Simulation summary

Crystal  Method  Remark  Result
tetragonal AlInAs₂(100) [zincblende (110)]/cubic Rb₂O(111)  r²SCAN+rVV10 with HSE06 band edges  -  valence-band offset (AlInAs₂ minus Rb₂O) -0.473 eV; conduction-band offset (AlInAs₂ minus Rb₂O) -1.82 eV
orthorhombic ZrO₂(210)/monoclinic HfZrO₄(102) [ferroelectric hafnia (210)], lattice match 3  r²SCAN+rVV10 with HSE06 band edges  -  valence-band offset (ZrO₂ minus HfZrO₄) 0.0471 eV; conduction-band offset (ZrO₂ minus HfZrO₄) -0.172 eV
tetragonal PdS(001)/cubic Ge(100)  r²SCAN+rVV10 with HSE06 band edges  -  valence-band offset (PdS minus Ge) -0.919 eV; conduction-band offset (PdS minus Ge) -0.709 eV
tetragonal CaO₂(001)/cubic CdTe(100)  r²SCAN+rVV10 with HSE06 band edges  -  valence-band offset (CaO₂ minus CdTe) -1.68 eV; conduction-band offset (CaO₂ minus CdTe) 2.14 eV
rhombohedral RbErS₂(0001)/cubic GaAs(111)B  r²SCAN+rVV10 with HSE06 band edges  4f levels left out  valence-band offset (RbErS₂ minus GaAs) -2.04 eV; conduction-band offset (RbErS₂ minus GaAs) -0.184 eV
F-43m GaP(110) on R-3c LaAlO3(10-14)  r²SCAN+rVV10 with HSE06 band edges  -  valence-band offset (GaP minus LaAlO₃) 3.46 eV; conduction-band offset (GaP minus LaAlO₃) 0.429 eV
rhombohedral CaSnO₃(011̄2)/cubic AlP(110)  r²SCAN+rVV10 with HSE06 band edges  -  valence-band offset (CaSnO₃ minus AlP) -2.83 eV; conduction-band offset (CaSnO₃ minus AlP) -0.297 eV
I4/mmm Li2CN2(213) on P42/mnm TiO2(100), fit 3  r²SCAN+rVV10 with HSE06 band edges  -  valence-band offset (Li₂CN₂ minus TiO₂) 1.31 eV; conduction-band offset (Li₂CN₂ minus TiO₂) 2.86 eV